First-principles data

CsV3Se3 [No. 11] / r2SCAN+D4 / enthalpy of formation: -1.03 eV atom⁻¹
MoSe4 [No. 66] / r2SCAN+rVV10 / enthalpy of formation: -0.27 eV atom⁻¹
Ti5W3In2 [No. 194] / DFT (r2SCAN) / volume per atom: 18.2 Å³ per atom
Cu2FeF6 [No. 2] / r2SCAN+U / volume per atom: 11.7 Å³ per atom